Computed values

According to r2SCAN meta-GGA, the (100) surface plane of Co2Cu5 (No. 71) (thickness t = 6.1 Å) has a surface energy σ of 1.91 J/m². According to r2SCAN meta-GGA, the (10-10) surface plane of BaPdAg2Ga4 (No. 166) (thickness t = 5.1 Å) has a surface energy σ of 0.71 J/m². According to MACE-MPA-0+D3(BJ) (machine-learned potential), the (010) surface of Cd3O2S (Cc) (17.0 Å film) has a surface energy σ of 0.68 J/m². According to HSE06 hybrid DFT, the (100) surface plane of ordered PbS0.2Se0.4Te0.4 (No. 107) (thickness t = 9.3 Å) has a surface energy σ of 0.18 J/m². At the PET-OMat-S (machine-learned potential) level, the (001) surface plane of Sc3Rh (No. 62) (thickness t = 9.0 Å) shows a surface energy σ of 1.29 J/m². According to HSE06 hybrid DFT, the (010) surface plane of BaHOBr (No. 62) (thickness t = 6.5 Å) has a surface energy σ of 0.31 J/m². According to PET-OMAD-S (machine-learned potential), the (0001) surface plane of TiMo4 (No. 166) (thickness t = 13.6 Å) has a surface energy σ of 3.03 J/m². At the PET-MAD-S 1.6 (machine-learned potential) level, the (110) surface of Sr2PtH6 (Cmce) (10.3 Å film) shows a surface energy σ of 0.67 J/m².